DFT results

| compound | space group | method | mean interlayer distance [Å] |
|---|---|---|---|
| ordered MoS₀.₅Se₁.₅ | P2/m | PBE+D3(BJ) | 6.288 |